crystal & symmetry & system & functional & remark & result \\
\hline
polar orthorhombic (Pca21) ZrO2 with Y on 6.25% of the cation sites, compensating vacancies on 1.56% of the O sites and uncompensated vacancies on 3.12% of the O sites & - & stress-free, one quasi-random Zr30Y2O61 cell, uniform polarization reversal with the polar and spacer layers swapping roles & LDA & not checked against measurements; an electronic state is unsure & energy difference between the reversed and initial states at fixed dopant positions 10.2 meV per formula unit; half the switched polarization along c 53.6 μC cm⁻² \\
single Na atom on freestanding pristine monolayer WSe$_2$ in the 1H phase & - & - & rev-vdW-DF2 on r2SCAN+rVV10 geometries & not checked against measurements & penetration barrier through the sheet from the landing site 6.05 eV \\
polar dissociation of an isolated GeH$_2$Cl molecule to GeHCl⁺ and H⁻ by electron impact & - & - & r2SCAN-D4//ωB97X-D3(BJ) & not checked against measurements & thermodynamic threshold energy at 0 K 10.60 eV \\
W(CO)6 adsorbed on fluorinated monoclinic HfO2(-111), with 18.3 F per nm² & - & coverage 0.76 per nm², intact & ωB97M-V//r2SCAN+rVV10 & not checked against measurements; the surface is metastable, as it has a lower form; a bond of the surface opens & adsorbate binding energy E$_b$ (more negative = stronger binding) -0.74 eV \\
initially bare TiN(100) with 11.2 × 10¹⁴ N cm⁻² replaced by O & - & reaction N(surface) + H2O(g) + 1/2 H2(g) → O(surface) + NH3(g), 0.71 nm² surface cell & RPBE//r2SCAN+rVV10 & not checked against measurements; the slab may be too thin & mean energy of reaction for building up this coverage from zero -0.13 eV; incremental reaction energy, averaged from 8.4 per nm² up to this coverage 0.16 eV \\
indium gallium zinc oxide & P2/m, no. 10 & Mg interstitial, cation-ordered cell, lowest-energy image of the migration path & PBEsol & not checked against measurements & defect relaxation volume in charge state +2 at E$_F$ = E$_{VBM}$ 19.9 Å^3; V$_{rel}$ (q = +2, E$_F$ = CBM) 26.5 Å^3 \\
amorphous In-Zn oxide (In:Zn = 2:1) & - & O atom (bonded to 4 In; 3.76 Å from the defect) at interstitial H (charge -1; as H on metal; nearest metals Zn at 1.6 Å, Zn at 1.7 Å, In at 3.0 Å, Zn at 3.3 Å and In at 3.4 Å) & r²SCAN & not checked against measurements; a learned potential made the glass; usually not the lowest form at this charge; without the cell's charged background, about 0.2 eV higher per unit of positive charge; with the core hole its sign may differ & initial-state chemical shift of the O 1s binding energy from its mean in the defect-free film 0.15 eV; initial-state O 1s core-level shift (CLS) from the same atom's binding energy in the pristine structure 0.10 eV \\
the gas-phase reaction GaMe2(SH) → GaMe2 + SH & - & - & r2SCAN-D4//PBE0-D3(BJ) & not checked against measurements & enthalpy of bond dissociation at 298 K 366.3 kJ/mol \\
B at the coincidence interface between Cu(111) and bcc Ta(110) & - & area per solute 0.78 nm², surface cell ratio 14:10, relative rotation 10.2°, residual Ta strain 3.1% / -2.7% & RPBE & the same calculation in r2SCAN missed its lab check; an idealized interface, with no sites tried inside the Ta; the conductor would break within itself first & solute-induced change in the work of separation per solute atom in the Rice-Wang model, solute on the Ta side after fracture (negative = embrittling) -0.03 eV \\
LiCu2Sn & P63/mmc & r2SCAN structure & LAK + Boltzmann transport with a constant mean free path & not checked against measurements & [ρ(B) − ρ(0)]/ρ(0) (orbital, B ⊥ J, mean of three axes, Bλ = 100 T nm) 1.3 %; [ρ(B) − ρ(0)]/ρ(0) (orbital, B ⊥ J, mean of three axes, Bλ = 1000 T nm) 23 %; orbital contribution to the longitudinal magnetoresistance at Bλ = 100 T nm, averaged over x, y and z 0.40 %; orbital contribution to the longitudinal magnetoresistance at Bλ = 1000 T nm, averaged over x, y and z 6.7 % \\
protolysis reaction PtCl₂(CO)₂(g) + CH₃CH(CH₃)OH(g) → Pt(CH₃CH(CH₃)O)Cl(CO)₂(g) + HCl(g) & - & - & PW6B95-D3(BJ)//ωB97X-D3(BJ) & the same calculation in ωB97M-V missed its lab check on activation energies & 298 K enthalpy of the transition structure for elementary step 2 of 2 on the singlet PES relative to infinitely separated reactants 76.3 kJ/mol \\
scandium trialuminide & Pm-3m, no. 221 & freestanding 1.84 nm thick membrane with (100) surface orientation, made, 9-layer slab, Al-terminated on both sides & PBEsol on rescaled r2SCAN geometries & this method missed its lab check on elements' work functions & work function 4.41 eV \\
Cl at the Cu(111)/C-terminated 3C-SiC(-1-1-1) coincidence interface & - & 1 solute per 0.72 nm², 13:9 surface unit cell match, twist angle 13.9°, SiC strain -1.4% and -1.4% & PBEsol & the same calculation in r2SCAN missed its lab check; an idealized interface, with no sites tried inside the SiC & solute-induced change in the work of separation per solute atom in the Rice-Wang model, solute on the Cu side after fracture (negative = embrittling) -2.83 eV \\
beta-Si3N4 & P63/m & P on N's site, charge +1, spin 1/2, on the N site with 3 Si at a mean 1.73 Å, about C3h symmetry, nucleus: N with 3 Si at 1.71 to 1.74 Å, 2.99 Å from the atom with the most spin, mean of 6 alike & DD-PBE0 on HSE06 geometries & this charge is never the stable one & a$_{iso}$(¹⁴N) 1.49 MHz; axial part b of the ¹⁴N hyperfine interaction (A∥ = a$_{iso}$ + 2b) 0.73 MHz; ¹⁴N nuclear quadrupole coupling constant -2.17 MHz; integrated spin magnetization in the atom's Voronoi volume 0.011 electrons \\
antipolar orthorhombic Pbca Hf$_{0.5}$Zr$_{0.5}$O$_2$ & - & epitaxially strained to the (001) plane of the polar phase at -1% biaxial strain, in its own lowest-energy orientation, single Hf$_{16}$Zr$_{16}$O$_{64}$ SQS & LDA & not checked against measurements & film energy relative to the polar orthorhombic phase (Pca2_1) film -20.7 meV per formula unit \\
the gas-phase dissociation Hacnac → acnac + H & - & parent molecule: 4-methylamino-3-penten-2-one, acnac: the neutral radical of the 4-methylamino-3-penten-2-onato ligand & r2SCAN-D4//ωB97X-D3(BJ) & not checked against measurements & 0 K bond dissociation energy 3.96 eV \\
clean InAs(001)-(2×4)β2 & - & reaction AsH3(g) → AsH2* + H* (dissociative adsorption) at the two atoms of one dimer (bare As and bare As), topmost dimer, cell area 2.96 nm² & HSE06-D3(BJ)//r2SCAN+rVV10 & not checked against measurements & pre-reaction adsorption energy, negative when bound -0.71 eV; ΔE$_{rxn}$ from the separated reactants to the product -0.09 eV \\
RP-type layered perovskite Sr$_5$Ti$_4$O$_{13}$ & - & (001) film at +2% biaxial strain, space group Cmc21, the ideal Ruddlesden-Popper cell's axes a ≤ b & PBEsol & not checked against measurements; the cell is polar, so this may be a frozen ferroelectric's response & polarization P from ionic displacements and formal charges 19.8 μC cm⁻² \\
amorphous Ga$_2$O$_3$ & - & O atom (neighbours Ga at 1.85 Å (which has 4 O), Ga at 1.88 Å (4 O), Ga at 2.08 Å (5 O); 2.62 Å from the defect) at an O vacancy holding one H (charge 0; as H on metal; the missing O was bonded to 3 Ga; nearest metals Ga at 1.7 Å, Ga at 1.8 Å, Ga at 2.1 Å, Ga at 3.4 Å and Ga at 3.4 Å) & HSE06 on r2SCAN geometries & not checked against measurements; a learned potential made the glass; this form is never the stable one in HSE06 & ¹⁷O a$_{iso}$ -24.8 MHz; ¹⁷O HFC tensor principal value of least magnitude -19.0 MHz; intermediate-magnitude principal component of the oxygen-17 hyperfine interaction -19.1 MHz; ¹⁷O hyperfine principal value (largest in magnitude) -36.3 MHz \\
bare α-Al$_2$O$_3$ (0001) substrate & - & C atom (bonded to 3 H and C; one of 6 alike) of intact adsorbed SiH2(NHtBu)2, adsorbed at an areal density of 0.73/nm² & HSE06 ΔSCF on r2SCAN+rVV10 geometries & its lab check passed, but had no case like this; partly dissociated, with a bond stretched by over 18%; a bond of the surface opens & C 1s core-level binding energy (CLBE, from the surface's pre-adsorption vacuum level, aligned to one measured peak) 289.74 eV \\
the fourth transition state in the aqueous cleavage of the Si-N bond of Si(NHSiH3)2(OH)-NHSiH3 (a cluster model of silicon nitride) by water (helped by NH3) & - & 3 further explicit waters, etchant at 1 mol/L, associative path; at this point: Si-N breaks & B3LYP-D4/C-PCM & - & Si–N distance to the leaving group 2.398 Å; magnitude of the imaginary wavenumber 112 cm-1 \\
a-WO$_3$ with 4.1 OH/nm² (W native oxide model) & - & reaction C4H9S* + H2 → BuSH + H* at a full inhibitor layer of butanethiol (bound by BuSH + OH* → C4H9S* + H2O; 4.1 per nm²), lateral cell area 1.46 nm², under 10 Pa of gas & transition-state theory on rev-vdW-DF2//r2SCAN+rVV10 & r2SCAN+rVV10 missed its lab check on layers' densities and losses; one patch of a glass that a learned potential made; the loss may only thin the layer & log10 of the net rate per site in s⁻¹ at 150 °C, ignoring competing reactions -15.0; log10 of the net rate per site in s⁻¹ at 250 °C, ignoring competing reactions -11.7; log10 of the net rate per site in s⁻¹ at 350 °C, ignoring competing reactions -9.4; log10 of the net rate per site in s⁻¹ at 450 °C, ignoring competing reactions -7.8 \\
free pair of neutral helium and iron atoms & - & lowest state found, impact parameter b = 0, vs. E$_{cm}$ & scalar-relativistic CCSD(T) & not checked against measurements & distance of closest approach at 1 eV 1.804 Å; distance of closest approach at 3 eV 1.340 Å; distance of closest approach at 10 eV 1.005 Å; distance of closest approach at 30 eV 0.770 Å; distance of closest approach at 100 eV 0.533 Å; distance of closest approach at 300 eV 0.3634 Å \\
reaction Co(CH2CHCH2)* → Co* + CH2CHCH2* on Co/Si-terminated CoSi(100) precovered with 15.4 Si per nm² & - & surface cell area 1.17 nm² & RPBE//rev-vdW-DF2 & this method puts whole depositions too far uphill; the surface itself rearranges; the layer rearranges into a higher form than its reference, and a lower one may exist & reaction energy relative to isolated adsorbed species, without coadsorbate interactions -0.77 eV \\